Calculated properties

Crystal & Space group & System & Method & Remark & Formation energy with Fermi level in mid gap [eV] \\
\hline
fluoroperovskite cesium calcium fluoride & - & calcium-site lanthanum (La$_\text{Ca}$), under the most favorable growth conditions for the defect & r²SCAN with HSE06 band edges & further charges may be stable & -2.00 \\
orthorhombic GaAl$_3$N$_4$ & Pmn2$_1$, no. 31 & aluminum-on-gallium antisite (Al$_\text{Ga}$), under the most favorable growth conditions for the defect & r²SCAN with HSE06 band edges & - & -0.05 \\
rock-salt rubidium hydride & - & rubidium-site sodium (Na$_\text{Rb}$), in equilibrium with the competing phases the host would decompose into & r²SCAN+rVV10 with HSE06 band edges & further charges may be stable & 0.41 \\
Be4Te3Se & P-4m2 & Te on Se's site, in the growth that favours it most & r²SCAN with HSE06 band edges & Its formation energy is below zero at every Fermi level, so either the crystal takes up this defect in bulk, or a competing phase that would limit it isn't listed & -0.16 \\
β-aluminum titanate & - & hydrogen interstitial (H$_\text{i}$), under the most favorable growth conditions for the defect & r²SCAN with HSE06 band edges & - & 0.35 \\
Cs2LiScCl6 & R-3m & Gd on Li's site, in the growth that favours it most & r²SCAN+rVV10 with HSE06 band edges & further charges may be stable & -2.36 \\
hexagonal CdS (cadmium sulfide) & P6$_3$mc, no. 186 & cadmium-site indium (In$_\text{Cd}$), 2a position (0, 0, 0), optimal growth conditions for forming this defect & r²SCAN+rVV10 with HSE06 band edges & - & -0.56 \\
orthorhombic Ca$_2$PdO$_4$ & Pbam, no. 55 & calcium-site lithium (Li$_\text{Ca}$), in equilibrium with the competing phases the host would decompose into & r²SCAN with HSE06 band edges & further charges may be stable & 0.91 \\
tetragonal GaAlSb$_2$ & I-42d, no. 122 & gallium-site iron (Fe$_\text{Ga}$), under the most favorable growth conditions for the defect & r²SCAN+rVV10 with HSE06 band edges & - & 1.16 \\
SrZrO3 & Pnma & Al on Zr's site, in the growth that favours it most & r²SCAN with HSE06 band edges & further charges may be stable & 0.21 \\
sillimanite (Al$_2$SiO$_5$) & - & aluminum-site cobalt (Co$_\text{Al}$), 4a position (0, 0, 0), optimal growth conditions for forming this defect & r²SCAN with HSE06 band edges & - & 0.68 \\
2H-MoS2 & P63/mmc & Ta on Mo's site, in the growth that favours it most & r²SCAN+rVV10 with HSE06 band edges & - & -0.45 \\